{"compound": "ordered Sr0.5Ca2.5Sn5", "space_group": "Amm2", "method": "LAK", "remark": "doubtful: it includes the strain energy of another functional's geometry", "heat of formation [eV/atom]": -0.37}